- Mg_Hf defect near the interface between amorphous HfO2 and the amorphous InGaZn4O7 beneath it, d = 0.7 Å from interface 1 into a-HfO2, local coordination 5 × O: HISS (remark: one site in one model; involves a charge at which the stack's own anions bond to each other; not converged with the cell's size; the same calculation in HSE06 missed its lab check) (+2/0) charge transition level above the VBM of amorphous InGaZn4O7 2.02 eV, (0/-2) charge transition level above the VBM of amorphous InGaZn4O7 2.20 eV
- N_O defect near the interface between amorphous Al2O3 and the amorphous InGaZn4O7 beneath it, 0.0 Å from interface 1 in a-Al2O3, coordinated by 2 Al and 2 Zn: HISS (remark: one site in one model; not converged with the cell's size; the same calculation in HSE06 missed its lab check) (+1/-1) charge transition level above the VBM of amorphous InGaZn4O7 2.07 eV